Calculated properties

Q: What does LAK on r²SCAN geometries give for an In atom (bonded to 5 O at 2.10 to 2.19 Å) in amorphous oxide with a metal composition of In:Ga:Zn = 2:1:3 (quenched structure 7, no defects) (remark: such values missed their lab check, which had only other elements; a learned potential made the glass)?
A: The QCC C_Q for In-115 is 257 MHz.

Q: What does r²SCAN molecular dynamics give for a recoiling O atom in MgO (Fm-3m) (bonded to 6 Mg, 184-atom cell at 0 K, kicked along [0.63 1 -0.58], 40° from pointing at a bonded neighbour, on a line that passes 0.9 Å from the Mg atom 3.5 Å ahead, one trajectory after a recoil of 81 eV)?
A: The distance of the primary knock-on atom (PKA) from its initial position at 2.52 fs is 0.78 Å, the distance of the primary knock-on atom (PKA) from its initial position at 3.62 fs is 1.11 Å, the distance of the primary knock-on atom (PKA) from its initial position at 5.5 fs is 1.65 Å, the distance of the primary knock-on atom (PKA) from its initial position at 8.3 fs is 2.42 Å, the distance of the primary knock-on atom (PKA) from its initial position at 12.49 fs is 3.20 Å and the distance of the primary knock-on atom (PKA) from its initial position at 18.54 fs is 3.94 Å.

Task: estimate the binary-encounter-Bethe (BEB) theory on G0W0 levels//ωB97X-D3(BJ) result for gaseous Ge(OH)(OiPr) (name: hydroxo(isopropoxo)germanium) (remark: not checked against measurements).
Answer: 10 eV total electron ionisation (EI) cross-section 0.0108 Å², 12 eV total electron ionisation (EI) cross-section 0.413 Å², 15 eV total electron ionisation (EI) cross-section 1.90 Å², 20 eV total electron ionisation (EI) cross-section 5.32 Å², 30 eV total electron ionisation (EI) cross-section 10.4 Å² and 50 eV total electron ionisation (EI) cross-section 14.6 Å²

Task: estimate the RPBE on r²SCAN geometries result for vacancy-assisted Sb migration in orthorhombic RhSi (Pnma) (Si-substitutional, in a pair with V_Si, axes chosen so that c > a > b) (remark: the same calculation in r2SCAN missed its lab check).
Answer: extrinsic diffusion activation energy (fixed vacancy concentration) 1.04 eV

Q: What does LAK on r²SCAN geometries give for an O atom (bonded to 1 Ga and 2 Zn; 3.24 Å from the defect) at an O vacancy holding two H (charge +2; as one H on metal and a hydroxyl; the missing O was bonded to 2 Ga and 1 Zn; nearest metals Zn at 1.7 Å, Ga at 1.8 Å, Ga at 3.0 Å, Ga at 3.1 Å and Ga at 3.6 Å) in non-crystalline Ga-Zn oxide of metal composition Ga:Zn = 1:1 (remark: such values missed their lab check; a learned potential made the glass; includes a lasting rearrangement of the glass)?
A: The ¹⁷O NMR quadrupolar coupling parameter C_Q is -3.47 MHz.

Task: estimate the r²SCAN+rVV10 result for the ligand transfer F* + BCl3 → Cl* + BFCl2, which hands Cl to a top Sn atom (originally bonded to 6 F; already with 1 Cl in place of as many F) on (001) SnF₄ (periodic surface cell, 1.65 nm² in area).
Answer: chlorine-tin distance in the transition-state geometry, for the bond that forms 2.50 Å, boron-fluorine distance in the transition-state geometry, for the bond that forms 1.44 Å, boron-chlorine distance in the transition-state geometry, for the bond that breaks 2.44 Å and lower bound on the imaginary frequency of the transition state 127 cm-1

Q: What does PBEsol ΔSCF on r²SCAN+rVV10 geometries give for a Si atom (bonded to N and 3 C) of intact adsorbed SiMe3(NMe2) on bare In0.5Ga0.5As(110) (coverage 0.69 per nm²) (remark: its lab check passed, but had no case like this; the alloy is an ordered stand-in)?
A: The Si 2p3/2 core-level binding energy (CLBE, from the surface's pre-adsorption vacuum level, aligned to one measured peak) is 106.01 eV.

Q: What does PBEsol on HSE06 geometries give for Tc on Zr's site in monoclinic ZrO2 (P21/c) (charge +2, spin 1/2, about C1 symmetry, nucleus: Zr with 7 O at 2.04 to 2.27 Å, 3.44 Å from the atom with the most spin) (remark: not checked against measurements)?
A: The quadrupolar coupling constant of ⁹¹Zr is -31.7 MHz.

Task: estimate the rev-vdW-DF2 result for cleavage of SiH₂Cl₂* into SiH₂Cl* + Cl* on a NbSi₂(10-12) slab terminated by Si and pre-covered by 7.8 CH₃ per nm² (slab area 1.53 × 10⁻¹⁴ cm² per cell) (remark: this method missed its lab check on clean surfaces' barriers; the surface itself rearranges; the layer rearranges into a higher form than its reference, and a lower one may exist; may include a further rebuilding of the surface).
Answer: reverse reaction barrier with respect to separately adsorbed products 1.33 eV

Q: What does RPBE//rev-vdW-DF2 give for (CH₃)₂NNH₂* dissociation to CH₃N(CH₂)NH₂* + H* on N(CH₃)₂/Mo(110) with 4.5 N(CH₃)₂ species/nm² (slab area 1.12 × 10⁻¹⁴ cm² per cell) (remark: the layer rearranges into a higher form than its reference, and a lower one may exist; the barrier may be too high, as the path starts above the reactants' lowest state; the reactant is unbound in this method, so this means little)?
A: The intrinsic activation energy of the surface step, from the adsorbed reactant is 1.25 eV.

Q: What does binary-encounter-Bethe (BEB) theory on G0W0 levels//ωB97X-D3(BJ) give for gaseous SbH2(NiPr2) (name: (diisopropylamido)dihydridoantimony) (remark: not checked against measurements)?
A: The electron-impact ionisation rate coefficient for Maxwellian electrons at kT = 2 eV is 8.9e-16 m³/s, the electron-impact ionisation rate coefficient for Maxwellian electrons at kT = 3 eV is 6.3e-15 m³/s, the electron-impact ionisation rate coefficient for Maxwellian electrons at kT = 5 eV is 3.8e-14 m³/s and the electron-impact ionisation rate coefficient for Maxwellian electrons at kT = 10 eV is 1.9e-13 m³/s.

Task: estimate the LAK with a full core hole on r²SCAN geometries result for an O atom (neighbours Ga at 1.91 Å (which has 5 O), Zn at 1.92 Å (4 O), In at 2.44 Å (6 O)) in amorphous oxide with a metal composition of In:Ga:Zn = 1:4:1 (pristine, quenched model 3, 1 eV broadening, energies calibrated against the measured ZnO peak) (remark: such values missed their lab check; a learned potential made the glass).
Answer: O K-edge absorption threshold (taken at a cross-section of 0.25 Mb) 531.39 eV, O K-edge XAS centroid (528–548 eV) 538.52 eV, energy of the 1st of 4 peaks in the oxygen K-edge X-ray absorption spectrum 533.2 eV, O K-edge absorption peak energy (2nd of 4 peaks) 537.6 eV, oxygen K-edge NEXAFS peak position (3rd peak out of 4) 540.4 eV and oxygen K-edge absorption peak energy (4th of 4 peaks) 545.9 eV